According to SevenNet-l3i5+D3(BJ) (machine-learned potential), RbH8InN4 (P4/n) has a volume of 11.1 Å³/atom.